With DFT (PBEsol), we obtain for Sn_i⁰ in SnPb2S2Se (space group P1) (36-atom simulation cell, with respect to the elemental phases) a formation energy of 2.03 eV.
With DFT (PBEsol), we obtain for N_i⁰ in Mg2Sr2SiGe (space group P4mm) (24-atom simulation cell, with respect to the elemental phases) a formation energy of -0.48 eV.
Calculations on V_K⁰ in AuKS3 (space group C2/c) (30-atom simulation cell, with respect to the elemental phases) with PET-OMAD-S (machine-learned potential) yield a formation energy of 2.65 eV.
Calculations on V_Bi⁰ (site 3 of 3) in Bi3Sc2SbTe9 (space group P1) (30-atom simulation cell, with respect to the elemental phases) with optB86b-vdW (remark: doubtful: it includes the strain energy of another functional's geometry) yield a formation energy of 2.28 eV.